Calculated properties

[MS-PBEl] Mg3Y4Co2 [P2/m], uniaxially strained by +1.5% along [100]: theoretical E_g = 0.00 eV
[B1WC] ordered AlTe0.5Se0.25S0.25 [R3m]: theoretical E_g = 1.75 eV